Simulation summary

| Compound | System | Functional | Result |
|---|---|---|---|
| transition state 2 of the SiH2(GeH3)-GeH3 + HF2⁻ reaction in aqueous solution (Si–Ge scission, cluster model of SiGe) | 1 further explicit water, etchant at 1 mol/L, associative path; at this point: Si-Ge breaks and 2 H transfers | B3LYP-D4/C-PCM | distance between the central Si and the leaving Ge 3.825 Å; imaginary frequency magnitude 1518 cm^-1 |
| the third transition state in the aqueous cleavage of the Si-Ge bond of SiH2(GeH3)-GeH3 (a cluster model of SiGe) by OH⁻ | 6 further explicit waters, etchant at 1 mol/L, associative path; at this point: H transfer | B3LYP-D4/C-PCM | distance between the central Si and the leaving Ge 4.145 Å; imaginary frequency magnitude 1404 cm^-1 |
| second intermediate in the cleavage of the Si–Ge bond of the SiGe cluster model SiH2(GeH3)-GeH3 by HF2⁻ in aqueous solution | 2 further explicit waters, etchant at 1 mol/L, associative path; at this point: with the bond broken and a new group on the center | B3LYP-D4/C-PCM | distance between the central Si and the leaving Ge 4.022 Å; new-bond length d(Si–F) 1.652 Å; bond angle between the newly attached and departing groups 69 deg |
| the second intermediate in the aqueous cleavage of the Si-Ge bond of SiH2(GeH3)-GeH3 (a cluster model of SiGe) by F⁻ | 6 further explicit waters, etchant at 1 mol/L, associative path; at this point: with the bond broken and a new group on the center | B3LYP-D4/C-PCM | distance between the central Si and the leaving Ge 4.360 Å; new-bond length d(Si–F) 1.665 Å; bond angle between the newly attached and departing groups 82 deg |
| the third transition state in the aqueous cleavage of the Si-Ge bond of Si(OH)3-Ge(SiH3)3 (a cluster model of SiGe) by F⁻ | 3 further explicit waters, etchant at 1 mol/L, associative path; at this point: H transfer | B3LYP-D4/C-PCM | distance between the central Si and the leaving Ge 4.046 Å; imaginary frequency magnitude 1275 cm^-1 |